Calculated properties

| Compound | Symmetry | Theory | ε∞ | Phonon contribution to the static permittivity | Refractive index n | Birefringence | Below-gap reflectance | Electronic polarizability αe [Å³ per formula unit] |
|---|---|---|---|---|---|---|---|---|
| RbNdTe₂ | R3̄m, rhombohedral | r²SCAN and r²SCAN+rVV10 | 5.95 | 6.52 | 2.44 | 0.399 | 0.175 | 23.1 |